Simulation summary

Crystal, Space group, System, Theory, Isotropic ¹¹B hyperfine coupling constant [MHz], ¹¹B anisotropic hyperfine constant b (A∥ = a + 2b) [MHz], e²qQ/h for ¹¹B [MHz], Voronoi spin population of the atom [electrons]
h-BN, P63/mmc, "Be on B's site next to Be on B's site, at the measured lattice, charge 0, spin 1, about C1 symmetry, nucleus: B with 3 N at 1.44 to 1.46 Å, 3.97 Å from the atom with the most spin", PBEsol on HSE06 geometries, -5.98, 1.17, 3.47, 0.002